Computed values

Task: estimate the DFT-HSE06 result for S-substitutional Ni in freestanding ML 2H-MoS2.
Answer: equilibrium charge state at midgap 0.00 e, most positive stable charge state 1 e and lowest stable charge state -1 e

Task: estimate the rev-vdW-DF2 result for B on S's site in free-standing monolayer 2H-WS2.
Answer: equilibrium charge state at midgap -1 e

Q: What does r2SCAN+rVV10 give for a vacancy of Se beside a vacancy of Se in the same plane in free-standing monolayer 2H-WSe2?
A: The equilibrium charge state at midgap is 0.00 e.